## fcc Rh Σ3(112)[1-10] symmetric tilt GB with Ti solute, boundary loaded with 1.41 solute atoms per nm²
RPBE results
remark: the same calculation in r2SCAN missed its lab check
E_seg at the most stable site (reference: most stable site in bulk Rh, negative = bound): -0.09 eV